r2SCAN gives NiCu2Zn (space group P4/mmm) a crystal density of 9.06 g/cm³, an energy relative to the most stable decomposition products of 6 meV atom⁻¹, an E_coh per atom of 3.60 eV/atom and a density of states at the Fermi energy of 0.25 per eV per atom.

r2SCAN+rVV10 predicts that Cs3AuSe (space group R3c) has a crystal density of 4.27 g/cm³, an energy relative to the most stable decomposition products of 139 meV atom⁻¹ and an E_coh per atom of 2.55 eV/atom.